First-principles data

Compound  Space group  Case  Functional  Result
Sn2CuAu  Imm2  -  DFT (LDA)  unit-cell parameter a 4.224 Å; cell parameter along the b axis 10.38 Å; unit-cell parameter c 7.242 Å; calculated density 10.42 g/cm3; average nearest-neighbor distance 2.610 Å
Ti2BaSb2S  P4/mmm  -  DFT-PBEsol  unit-cell parameter a 4.681 Å; unit-cell parameter c 6.507 Å; calculated density 5.924 g/cm3; average nearest-neighbor distance 2.677 Å
Mo6W  Fmmm  +2.25% equibiaxial strain in (001)  DFT-PBEsol  unit-cell parameter a 3.203 Å; cell parameter along the b axis 4.533 Å; unit-cell parameter c 30.44 Å; calculated density 11.41 g/cm3; average nearest-neighbor distance 2.699 Å; shortest Mo nearest-neighbour distance 2.695 Å
Zn3HgS2Te2  P3m1  -  DFT-PBEsol  unit-cell parameter a 4.094 Å; unit-cell parameter c 13.74 Å; calculated density 5.964 g/cm3; average nearest-neighbor distance 2.458 Å; shortest Hg nearest-neighbour distance 2.497 Å; longest Hg bond length in the first coordination shell 2.748 Å
InGaN2  P3m1  P3m1 order with 25% unlike pairs  DFT-PBEsol  unit-cell parameter a 3.354 Å; unit-cell parameter c 11.00 Å; calculated density 6.586 g/cm3; average nearest-neighbor distance 2.009 Å
W2NbS5Se  -  atomically thin sheet  DFT-PBE  unit-cell parameter a 3.273 Å; cell parameter along the b axis 17.00 Å; average nearest-neighbor distance 2.438 Å; distance between the outermost atomic planes 3.311 Å
Ni16Zr6SiAs6  Fm-3m  -  DFT-PBE  unit-cell parameter a 11.60 Å
MnY2DyC7  Cmcm  -  DFT-PBE  unit-cell parameter a 3.463 Å; cell parameter along the b axis 13.02 Å; unit-cell parameter c 11.68 Å
AlIn6PAs6  Cm  -  DFT-r2SCAN  unit-cell parameter a 14.10 Å; cell parameter along the b axis 4.248 Å; unit-cell parameter c 12.76 Å; calculated density 5.225 g/cm3; average nearest-neighbor distance 2.574 Å; cell angle beta (conventional cell) 95.70 degrees
SnGeSi6  R3m  at a pressure of 2 GPa  DFT-PBE  unit-cell parameter a 7.921 Å; unit-cell parameter c 9.673 Å; calculated density 3.410 g/cm3; average nearest-neighbor distance 2.401 Å; shortest Ge nearest-neighbour distance 2.415 Å; longest Ge bond length in the first coordination shell 2.567 Å
Cu2NF  P-4m2  -  DFT-PBE  unit-cell parameter a 2.941 Å; unit-cell parameter c 5.603 Å; calculated density 5.486 g/cm3; average nearest-neighbor distance 1.961 Å; shortest Cu nearest-neighbour distance 1.885 Å; longest Cu bond length in the first coordination shell 1.885 Å
ZnCdMg6O8  C2/m  -  DFT-PBE  unit-cell parameter a 20.20 Å; cell parameter along the b axis 3.056 Å; unit-cell parameter c 5.306 Å; calculated density 4.597 g/cm3; average nearest-neighbor distance 2.132 Å; cell angle beta (conventional cell) 95.21 degrees
GeSi2N4  P2_1/m  -1% equibiaxial strain in (001)  DFT (LDA)  unit-cell parameter a 7.614 Å; cell parameter along the b axis 2.917 Å; unit-cell parameter c 7.749 Å; calculated density 4.086 g/cm3; average nearest-neighbor distance 1.733 Å; shortest Si nearest-neighbour distance 1.716 Å
In2ScP2As  P-6m2  -  PBE+D3(BJ)  unit-cell parameter a 4.429 Å; unit-cell parameter c 9.526 Å; calculated density 4.222 g/cm3; average nearest-neighbor distance 2.557 Å; shortest P nearest-neighbour distance 2.557 Å; longest P bond length in the first coordination shell 2.816 Å
TiVHfO6  P3m1  at a pressure of 5 GPa  DFT (LDA)  unit-cell parameter a 3.400 Å; unit-cell parameter c 8.156 Å; calculated density 7.590 g/cm3; average nearest-neighbor distance 2.010 Å; shortest V nearest-neighbour distance 1.920 Å; longest V bond length in the first coordination shell 2.046 Å
AlGaNAs  P3m1  -2% equibiaxial strain in (0001)  DFT-r2SCAN  unit-cell parameter a 3.511 Å; unit-cell parameter c 6.006 Å; calculated density 4.808 g/cm3; average nearest-neighbor distance 2.046 Å; shortest N nearest-neighbour distance 1.876 Å; longest N bond length in the first coordination shell 1.876 Å